DFT results

We ran LAK on r2SCAN geometries on an In atom (bonded to 5 O; 2.56 Å from the defect) at an O vacancy holding one H (charge -1; as H on metal; the missing O was bonded to 2 In and 1 Ga; nearest metals In at 1.6 Å, In at 2.0 Å, In at 2.9 Å, In at 3.5 Å and Ga at 3.5 Å) in low-density amorphous InGaZnO4 (5.24 g/cm³) (remark: such values missed their lab check, which had only other elements; a learned potential made the glass; metals trap two of the electrons, and in HSE06 such forms are almost never as stable as charge +1) and found that its QCC C_Q for In-115 is 335 MHz.

When the reaction NH3* → NH2* + H* on Mo(110) precovered with 12.5 NH per nm² (1.12 nm² cell) is calculated with harmonic transition-state theory on optB88-vdW//rev-vdW-DF2 (remark: the same calculation in rev-vdW-DF2 missed its lab check on clean surfaces' barriers), the log10 of the rate constant of the forward reaction in s⁻¹ at 200 °C is 3.6, the log10 of the rate constant of the forward reaction in s⁻¹ at 300 °C is 5.2, the log10 of the rate constant of the forward reaction in s⁻¹ at 400 °C is 6.4, the log10 of the reverse rate constant in s⁻¹ at 300 °C, per site at unit coverages is 1.5 and the base-10 logarithm of the reaction probability per incident gas molecule at 300 °C, if not blocked by the layer is -6.3.

When an In atom (neighbours O at 2.05, 2.09, 2.13, 2.34 and 2.38 Å; nearest metal Ga at 3.18 Å; 2.23 Å from the defect) at an O vacancy (charge +1; the missing O was bonded to 2 In and 2 Ga; nearest metals Ga at 1.8 Å, Ga at 2.1 Å, In at 2.2 Å, In at 2.5 Å and Zn at 3.3 Å) in amorphous In-Ga-Zn oxide (In:Ga:Zn = 2:3:1) is calculated with r2SCAN (remark: not checked against measurements; a learned potential made the glass; this method's Ga and In couplings were 30 to 70% too small in two measured radicals; the isotropic part lacks core polarization; this form is never the stable one in HSE06), the ¹¹⁵In isotropic hyperfine coupling constant is 159 MHz, the principal ¹¹⁵In hyperfine coupling constant of least magnitude is 151 MHz, the principal ¹¹⁵In hyperfine coupling constant of intermediate magnitude is 154 MHz and the largest-magnitude eigenvalue of the In-115 hyperfine matrix is 171 MHz.

When θ-CuGa2 is calculated with RPBE (remark: not checked against measurements), the areal ballistic conductance for transport normal to the (001) plane is 0.683 ×10¹⁵ S/m², the areal ballistic conductance for transport normal to the (100) plane is 0.780 ×10¹⁵ S/m², the areal ballistic conductance for transport normal to the (110) plane is 0.812 ×10¹⁵ S/m², the areal ballistic conductance for transport normal to the (101) plane is 0.774 ×10¹⁵ S/m², the areal ballistic conductance for transport normal to the (111) plane is 0.816 ×10¹⁵ S/m² and the mean ballistic G/A, averaged over all planes is 0.777 ×10¹⁵ S/m².

We ran ωB97M-V//ωB97X-D3(BJ) on SiHCl2⁺ formation from gaseous SiHCl2Br⁺ by neutral loss of Br (remark: not checked against measurements) and found that its energy change on dissociation at 0 K is 0.92 eV.

We ran DLPNO-CCSD(T)/CBS//B3LYP-D4 plus ωB97M-V/SMD solvation on the aqueous cleavage of the Si-N bond of Si(NH2)3-NHSiH3 (a cluster model of silicon nitride) by HF (3 further explicit waters, etchant at 1 mol/L, associative path) (remark: this method missed its lab check; probably overstates the barrier, as another protonated group would leave first; ωB97M-V's Si-N barriers are far below those from measured etch rates) and found that its ΔG‡ at 25 °C (maximum rise in G from the reactants or any prior minimum) is 66.0 kJ mol⁻¹ and its per-bond log10 TST rate (rate in s⁻¹) for 1 M etchant at T = 25 °C is 1.2.

When an O atom (bonded to 1 Ga and 2 Zn at 1.80 to 1.88 Å) in a-InGaZnO (In:Ga:Zn = 1:3:6) (undefected host, quenched structure no. 3) is calculated with r2SCAN (remark: such values missed their lab check; a learned potential made the glass), the ¹⁷O quadrupole coupling constant (C_Q) is 4.98 MHz and the quadrupole asymmetry parameter η is 0.53.

When the gas-phase dissociative electron attachment e⁻ + CrO2(OH) → CrO2 + OH⁻ is calculated with ωB97M-V//ωB97X-D3(BJ) (remark: not checked against measurements; the double hybrid and the other functionals disagree), the thermochemical onset at 0 K is 2.14 eV.